Calculated properties

r2SCAN+U run on potassium nickel cobalt oxide (KNi2CoO6) (Cmcm) finished: bulk modulus K = 76 GPa
DFT-PBEsol run on intermetallic TiMoRe2 (Fm-3m) finished: bulk modulus K = 296 GPa
DFT-r2SCAN run on Ta2SrSi4O14 (Pc) finished: bulk modulus K = 86 GPa
DFT-r2SCAN run on W2Si3O12 (C2/c) finished: bulk modulus K = 39 GPa
r2SCAN+rVV10 run on hafnium tin sulfide (HfSn2S4) (C2/m) finished: bulk modulus K = 23 GPa
DFT-r2SCAN run on Li3O2 (P63/mmc) finished: bulk modulus K = 80 GPa
DFT-r2SCAN run on Ta2Zr3Hf2ZnO16 (P1) finished: bulk modulus K = 204 GPa
DFT-r2SCAN run on TaCuAgRbTe4 (Ama2) finished: bulk modulus K = 17 GPa
r2SCAN+rVV10 run on SnGeS4 (I-42m) finished: bulk modulus K = 29 GPa
r2SCAN+rVV10 run on rock-salt tin telluride finished: bulk modulus K = 47 GPa [measured: bulk modulus 42 GPa (rock-salt)]
DFT-r2SCAN run on LaSiBO5 (P3_1) finished: bulk modulus K = 149 GPa
r2SCAN+rVV10 run on In2SnTe2Se2 (P-3m1) finished: bulk modulus K = 27 GPa
r2SCAN+rVV10 run on cadmium gallium tin antimonide (CdGa2SnSb4) (I-4) finished: bulk modulus K = 50 GPa
DFT-r2SCAN run on vanadium molybdenum nitride (V3MoN4) (P6_3/mmc) finished: bulk modulus K = 328 GPa
DFT-r2SCAN run on GeSiO4 (P2/c) finished: bulk modulus K = 294 GPa
DFT (LDA) run on zirconium titanium sulfide (ZrTiS3) (R-3) finished: bulk modulus K = 90 GPa
r2SCAN+rVV10 run on TiO4Se (Pc) finished: bulk modulus K = 52 GPa
DFT-r2SCAN run on AgInSe2O8 (C2/m) finished: bulk modulus K = 40 GPa
DFT-r2SCAN run on Y4Cu2Cd3 (P2/m) finished: bulk modulus K = 62 GPa
DFT-r2SCAN run on calcium lanthanum cerium nitride (CaLa2CeN4) (C2/m) finished: bulk modulus K = 123 GPa
DFT-r2SCAN run on intermetallic LiNi3 (Imm2) finished: bulk modulus K = 149 GPa
DFT-r2SCAN run on BaIrSi3 (I4mm) finished: bulk modulus K = 105 GPa
r2SCAN+U run on Rb2CuOsO6 (I4/mmm) finished: bulk modulus K = 70 GPa
r2SCAN+rVV10 run on KNbS2 (P63/mmc) finished: bulk modulus K = 82 GPa